DFT results

Q: What does HSE06 (relaxed in HSE06) + transition-state theory with r2SCAN prefactors give for F interstitial in amorphous Ga-Zn-O (Ga:Zn = 5:1) (averaged over sites) (remark: a learned potential made the glass; not checked against measurements; a lower hop is often missed; one hop doesn't show how mobile it is)?
A: The log₁₀(k/s⁻¹) for the lowest-barrier F hop to another site, q = -1, 100 °C is 1.4, the log₁₀(k/s⁻¹) for the lowest-barrier F hop to another site, q = -1, 250 °C is 4.6 and the log₁₀(k/s⁻¹) for the lowest-barrier F hop to another site, q = -1, 400 °C is 6.4.

Q: What does HSE06 + transition-state theory with r2SCAN prefactors give for interstitial H in amorphous Ga-Sn oxide (Ga:Sn = 1:1) (mean over sites) (remark: a learned potential made the glass; not checked against measurements; in r2SCAN it would probably ionise first at some sites)?
A: The log₁₀ Γ (Γ in s⁻¹), minimum-barrier H hop between metal sites, charge -1, T = 100 °C is -2.8, the log₁₀ Γ (Γ in s⁻¹), minimum-barrier H hop between metal sites, charge -1, T = 250 °C is 1.7 and the log₁₀ Γ (Γ in s⁻¹), minimum-barrier H hop between metal sites, charge -1, T = 400 °C is 4.1.

Task: estimate the HSE06 + transition-state theory with r2SCAN prefactors result for H interstitial in amorphous In-Ga-O (In:Ga = 1:1) (averaged over sites) (remark: a learned potential made the glass; not checked against measurements; leaves out hops that are too fast for the theory, which lowers the mean).
Answer: log10 of the intersite proton jump rate in Hz at 400 °C, lowest-barrier hop between O sites, charge state +1 7.9

Task: estimate the r2SCAN + transition-state theory result for oxygen interstitial (O_i) in a-In-Ga-Zn-O with In:Ga:Zn = 1:3:6 (averaged over sites) (remark: a learned potential made the glass; not checked against measurements; it may sooner change its charge at some sites; a lower hop is often missed).
Answer: log₁₀(k/s⁻¹) for the lowest-barrier hop of the excess oxide ion, q = -2, 100 °C 2.8, log₁₀(k/s⁻¹) for the lowest-barrier hop of the excess oxide ion, q = -2, 250 °C 5.7 and log₁₀(k/s⁻¹) for the lowest-barrier hop of the excess oxide ion, q = -2, 400 °C 7.3

Q: What does r2SCAN + transition-state theory give for fluorine interstitial (F_i) in a-In-Ga-Zn-O with In:Ga:Zn = 4:1:1 (averaged over sites) (remark: a learned potential made the glass; not checked against measurements; a lower hop is often missed; one hop doesn't show how mobile it is)?
A: The log₁₀(k/s⁻¹) for the lowest-barrier F hop to another site, q = -1, 100 °C is -0.4, the log₁₀(k/s⁻¹) for the lowest-barrier F hop to another site, q = -1, 250 °C is 3.4 and the log₁₀(k/s⁻¹) for the lowest-barrier F hop to another site, q = -1, 400 °C is 5.5.

Q: What does HSE06 + transition-state theory with r2SCAN prefactors give for an interstitially incorporated N2 molecule in amorphous indium-zinc oxide (In:Zn molar ratio of 1:5) (averaged over sites neighbouring voids) (remark: a learned potential made the glass; not checked against measurements; a lower hop is often missed; one hop doesn't show how mobile it is)?
A: The log10 of the per-second rate of N2 relocation over the lowest barrier, 0 charge state, 100 °C is -7.8, the log10 of the per-second rate of N2 relocation over the lowest barrier, 0 charge state, 250 °C is -1.8 and the log10 of the per-second rate of N2 relocation over the lowest barrier, 0 charge state, 400 °C is 1.5.

Task: estimate the DD-PBE0 + transition-state theory with r2SCAN prefactors result for an O vacancy holding one H in amorphous In-Al oxide (In:Al = 2:1) (averaged over sites) (remark: a learned potential made the glass; not checked against measurements).
Answer: log10(rate/s⁻¹) at T = 100 °C, hydroxyl formation from H bound to metal, lowest-barrier hop, defect charge +1 -1.0, log10(rate/s⁻¹) at T = 250 °C, hydroxyl formation from H bound to metal, lowest-barrier hop, defect charge +1 3.1 and log10(rate/s⁻¹) at T = 400 °C, hydroxyl formation from H bound to metal, lowest-barrier hop, defect charge +1 5.4

Task: estimate the HSE06 (relaxed in HSE06) + transition-state theory with r2SCAN prefactors result for an O vacancy holding one H in amorphous In-Sc oxide (In:Sc = 5:1) (averaged over sites) (remark: a learned potential made the glass; not checked against measurements; in r2SCAN it would probably ionise first at some sites).
Answer: log10(rate/s⁻¹) at T = 100 °C, hydroxyl formation from H bound to metal, lowest-barrier hop, defect charge +1 -5.8, log10(rate/s⁻¹) at T = 250 °C, hydroxyl formation from H bound to metal, lowest-barrier hop, defect charge +1 -0.4 and log10(rate/s⁻¹) at T = 400 °C, hydroxyl formation from H bound to metal, lowest-barrier hop, defect charge +1 2.7

Task: estimate the HSE06 + transition-state theory with r2SCAN prefactors result for substitutional Cl on the O site in amorphous In-Zn-O (In:Zn = 1:3) (averaged over sites) (remark: a learned potential made the glass; not checked against measurements; a lower hop is often missed; one hop doesn't show how mobile it is).
Answer: log₁₀(k/s⁻¹) for the lowest-barrier Cl hop to another site, q = +1, 100 °C -14.0, log₁₀(k/s⁻¹) for the lowest-barrier Cl hop to another site, q = +1, 250 °C -6.3 and log₁₀(k/s⁻¹) for the lowest-barrier Cl hop to another site, q = +1, 400 °C -2.0

Task: estimate the DD-PBE0 + transition-state theory with r2SCAN prefactors result for hydrogen interstitial (H_i) in a-In-Sn-Zn-O with In:Sn:Zn = 4:1:1 (averaged over sites) (remark: a learned potential made the glass; not checked against measurements).
Answer: log10 of the intersite proton jump rate in Hz at 100 °C, lowest-barrier hop between O sites, charge state +1 6.3 and log10 of the intersite proton jump rate in Hz at 250 °C, lowest-barrier hop between O sites, charge state +1 8.2

Task: estimate the r2SCAN + transition-state theory result for chlorine interstitial (Cl_i) in a-In-Ga-Zn-O with In:Ga:Zn = 1:1:2 (averaged over sites) (remark: a learned potential made the glass; not checked against measurements; a lower hop is often missed; one hop doesn't show how mobile it is).
Answer: log₁₀(k/s⁻¹) for the lowest-barrier Cl hop to another site, q = -1, 100 °C -7.2, log₁₀(k/s⁻¹) for the lowest-barrier Cl hop to another site, q = -1, 250 °C -1.4 and log₁₀(k/s⁻¹) for the lowest-barrier Cl hop to another site, q = -1, 400 °C 1.7

Q: What does HSE06 + transition-state theory with r2SCAN prefactors give for missing oxygen atom in amorphous Ga-Zn oxide with an Ga-to-Zn atomic ratio of 2:1 (averaged over sites) (remark: a learned potential made the glass; not checked against measurements)?
A: The log10(rate/s⁻¹) at T = 100 °C, vacancy migration by the lowest-barrier single hop, charge +2 is 2.9.